At the rev-vdW-DF2 level, the rhenium chloride ReCl6 (space group P-31m) (-2% biaxial strain parallel to (0001)) shows a net magnetic moment of 0.13 μB/atom.
According to r2SCAN+SOC, Mo2AuSe4 (space group Fd-3m) (remark: not the ground state) has a net magnetic moment of 0.71 μB/atom.
At the SCAN+rVV10 level, the manganese palladium platinum oxide MnPdPtO6 (space group P-31c) (spin polarization neglected) shows an energy relative to the ferromagnetic start of 2464 meV per Mn atom.
At the hybrid DFT (HSE06) level, Ru2CoAl4 (space group R-3m) shows a bulk modulus of 172 GPa.
At the DFT-PBEsol level, FeIr3 intermetallic (space group Pm-3m) (ε_[001] = +1.6%, uniaxial) shows a volume of 13.5 Å³/atom.
At the optB88-vdW+U level, the calcium manganese oxide Ca2MnO3 (space group Immm) (ε_[010] = +3.6%, uniaxial) shows a largest spin moment on one atom of 4.603 μB.
At the DFT-PBEsol level, PbHfSiO5 (space group C2/c) (-0.75% biaxial strain parallel to (100)) shows a hole mass (harmonic mean over directions) of 1.108 m_e, an energy relative to the unstrained cell of 1.710 meV/atom and a mean in-plane stress, positive in tension of -2.400 GPa.
At the DFT-PBEsol level, the lithium tantalum bismuth selenide Li2TaBiSe6 (space group R-3) (remark: doubtful) shows a lattice constant c of 16.93 Å.
According to DFT (r2SCAN), Pt3Rh3Al2 intermetallic (space group Pmmm) has a formation energy of -0.62 eV/atom.
At the DFT (r2SCAN) level, PuAl2 intermetallic (space group P6/mmm) (remark: not the ground state; doubtful: it relaxed to a cell whose proportions differ from the given one's by over 8%) shows a density of states within about 0.2 eV of the Fermi level of 0.778 states/eV per atom, a mean Fermi velocity of 3.064 10⁵ m/s, a spin polarisation near the Fermi level of 22.34 % and a largest spin moment on one atom of 5.278 μB.
According to PET-MAD-S 1.6 (machine-learned potential), KZnP (space group P-6m2) (on the lattice of RbZnP) has a bulk modulus of 32 GPa.
At the hybrid DFT (HSE06) level, Hg4SSe2Te (space group P2/m) (on the lattice of Pb4SSe2Te) shows a theoretical band gap of 0.00 eV.